Simulation summary

a-HfO2 slab with 6.7 surface OH per nm², reaction Si(nBu)(OH)3 → C4H11O3Si* + H* (by O-H scission; Si(nBu)(OH)3 = butyltrihydroxysilane), A = 1.19 nm², P = 10 Pa by transition-state theory on rev-vdW-DF2//r²SCAN+rVV10 (remark: this method missed its lab check on sticking probabilities; one patch of a glass that a learned potential made; other bonds change too) -> log10 of the rate constant of the reaction from the adsorbed state in s⁻¹ (250 °C) 11.3
a-SiO2 slab with 4.1 surface OH per nm², reaction [C4H10O2Si]H* + MoO2Cl2 → [C4H10O2Si]MoO2Cl* + HCl at a full inhibitor layer of butyltrihydroxysilane (bound by Si(nBu)(OH)3 + H* → SiC4H11O2* + H2O; 2.8 per nm²), less one molecule per cell,, A = 1.45 nm², P = 10 Pa by transition-state theory on ωB97M-V//r²SCAN+rVV10 (remark: not checked against measurements; an unconfirmed saddle; one patch of a glass that a learned potential made; the slab has a lower form; with estimated vibrations) -> log10 of the rate constant of the reaction from the adsorbed state in s⁻¹ (400 °C) 7.1
bare (110) face of tungsten, reaction HfCp2Cl2 → C10H9Cl2Hf* + H* (by C-H scission; HfCp2Cl2 = dichlorobis(cyclopentadienyl)hafnium) at a full inhibitor layer of acetic acid (bound by AcOH → C2H3O2* + ½ H2; 7.4 per nm²), A = 1.48 nm², P = 10 Pa by transition-state theory on rev-vdW-DF2//r²SCAN+rVV10 (remark: not checked against measurements; from a constrained structure, not a true saddle; the inhibitors move aside, over an unknown barrier; with estimated vibrations) -> log10 of the rate constant of the reaction from the adsorbed state in s⁻¹ (250 °C) -48.1
β-Si3N4(0001) with 6.0 OH and 6.0 NH per nm², reaction N-H* + Hf(NMe2)4 → N-Hf(NMe2)3* + HNMe2 (Hf(NMe2)4 = tetrakis(dimethylamido)hafnium), 1.50 nm² cell, gas at 10 Pa by transition-state theory on HSE06-D3(BJ)//r²SCAN+rVV10 (remark: r2SCAN+rVV10 missed its lab check on sticking probabilities; an upper limit; from a constrained structure, not a true saddle; the slab has a lower form; with estimated vibrations) -> log10 of the rate constant of the reaction from the adsorbed state in s⁻¹ (250 °C) 7.1
a-Al2O3 slab with 7.2 surface OH per nm², reaction [C5H7O2]* + Hf(NMe2)4 → NMe2* + [C5H7O2]Hf(NMe2)3* (Hf(NMe2)4 = tetrakis(dimethylamido)hafnium) at a full inhibitor layer of acetylacetone (enol) (bound by Hacac + OH* → C5H7O2* + H2O; 3.6 per nm²), A = 1.11 nm², P = 10 Pa by transition-state theory on ωB97M-V//r²SCAN+rVV10 (remark: not checked against measurements; a higher saddle may lie on the way; from a constrained structure, not a true saddle; one patch of a glass that a learned potential made; the slab has a lower form; with estimated vibrations) -> log10 of the rate constant of the reaction from the adsorbed state in s⁻¹ (250 °C) 0.3
bare (0001) face of ruthenium, reaction Ru(PhEt)(Et-chd) → Ru(PhEt)* + Et-chd* (Ru(PhEt)(Et-chd) = (1-ethyl-1,4-cyclohexadiene)(ethylbenzene)ruthenium) at a full inhibitor layer of butanal (bound by butanal → C4H7O* + ½ H2; 3.8 per nm²), A = 1.57 nm², P = 10 Pa by transition-state theory on optB88-vdW//r²SCAN+rVV10 (remark: not checked against measurements; a surface atom is drawn up, over an unknown barrier; from a constrained structure, not a true saddle; its electronic state is in doubt; the inhibitors move aside, over an unknown barrier; with estimated vibrations) -> log10 of the rate constant of the reaction from the adsorbed state in s⁻¹ (250 °C) -36.2